Computed values

crystal	space group	case	method	remark	result
tantalum mononitride (TaN)	P-6m2, hexagonal	H_i migration, tunneling neglected, along the fastest direction [001], p(H2) = 1 bar, assuming a dilute solution and no compound formation	r2SCAN+rVV10 + harmonic transition-state theory on rescaled r2SCAN geometries and vibrations	not checked against measurements	log10 of the permeability in atoms/(m s) (100 °C) -16.8; log10 of the permeability in atoms/(m s) (400 °C) -0.5; log10 of the permeability in atoms/(m s) (800 °C) 7.1
zinc-blende aluminium arsenide	-	interstitial Au atom (Au_i), atoms exchanged with reservoirs of the pure elements	HSE06 hybrid DFT	a lower state may be missing; not checked against measurements	formation energy with Fermi level in mid gap 2.11 eV; most stable charge with Fermi level in mid gap 1 e; formation energy with Fermi level at valence band top (charge +1) 1.07 eV; formation energy with Fermi level at valence band top (charge 0) 2.71 eV; formation energy with Fermi level at valence band top (charge -1) 4.44 eV
low-density amorphous InGaZnO4 (5.53 g/cm³)	-	In atom (neighbours O at 2.13, 2.14, 2.18, 2.23, 2.24 and 2.26 Å; nearest metal Ga at 3.04 Å; 4.94 Å from the defect) at an O vacancy (charge +1; the missing O was bonded to 2 In and 1 Ga; nearest metals Ga at 1.8 Å, In at 2.4 Å, In at 3.0 Å, Zn at 3.1 Å and In at 3.4 Å)	LAK on r2SCAN geometries	a learned potential made the glass; it may ionize in a larger cell; this form is never the stable one in HSE06	net s spin on the atom (in its PAW sphere) 0.004 electrons; net p spin on the atom (in its PAW sphere) 0.002 electrons; net d spin on the atom (in its PAW sphere) 0.001 electrons
the reaction SiCl2CH3* → CH3* + SiCl2* on Ni-terminated δ-Ni2Si(100) (axes b < a < c)	-	-	harmonic transition-state theory on optB88-vdW//rev-vdW-DF2	the same calculation in rev-vdW-DF2 missed its lab check on barriers	log10 of the forward rate constant in s⁻¹ (200 °C) 3.7; log10 of the forward rate constant in s⁻¹ (300 °C) 5.2; log10 of the forward rate constant in s⁻¹ (400 °C) 6.3; log10 of the backward rate constant in s⁻¹ (300 °C, per site at unit coverages) 9.9
elementary step Ru(CH3C(O)CC(CH3)O)_ad → Ru_ad + CH3C(O)CC(CH3)O_ad on aluminum-terminated RuAl(100)	-	-	r2SCAN+rVV10//rev-vdW-DF2	this method puts whole depositions too far uphill	reaction energy (each species adsorbed separately) -0.30 eV
monoclinic zirconium oxide	-	vacancy–vacancy defect pair (Va_O–Va_O), charge -1, spin 1/2, on the O site with 4 Zr at a mean 2.21 Å and the O site with 4 Zr at a mean 2.21 Å, about Ci symmetry, nucleus: Zr with 7 O at 2.05 to 2.28 Å, 4.07 Å from the atom with the most spin, mean of 2 alike	r2SCAN on HSE06 geometries	hardly checked against measurements for such a metal; the orbital term is left out, and may be large; the isotropic part lacks core polarization; in a test radical the isotropic part was over 25% off the all-electron value	axial ⁹¹Zr hyperfine coupling b (A∥ = a + 2b) 0.13 MHz
defect complex of an oxygen vacancy and an added nitrogen atom near the a-SiO2/a-InGaZnO4 heterointerface (model 2)	-	0.5 Å into the a-InGaZnO4 from interface 2	TASK	one site in one model; shallow levels aren't counted; includes a wider rearrangement of the stack	stable charge with the Fermi level at the VBM of amorphous InGaZnO4 2 e; stable charge with the Fermi level at the CBM of amorphous InGaZnO4 -1 e
gaseous Co(OC6H5)(CO)2	-	-	ωB97M-V//ωB97X-D3(BJ)	a ground state's spin is unsure	energy of the singlet relative to the triplet 16.3 kJ/mol